DFT results

Formula, Case, Theory, Remark, Isotropic hyperfine coupling constant of ¹⁷⁷Hf [MHz], ¹⁷⁷Hf anisotropic hyperfine parameter b (A∥ = a + 2b) [MHz]
monoclinic HfO2, "defect pair of C on the O site and Si on the Hf site, charge +3, spin 1/2, on the O site with 3 Hf at a mean 2.08 Å, about C1 symmetry, nucleus: Hf with 6 O at 2.02 to 2.23 Å and 1 C at 2.71 Å, 2.71 Å from the atom with the most spin", PBEsol on HSE06 geometries, the isotropic part lacks core polarization, -5.25, 5.00